{"compound": "Pb2Sn2Se3Te", "space_group": "#38", "method": "rMGGAC", "mean electron effective mass [electron masses]": 0.22}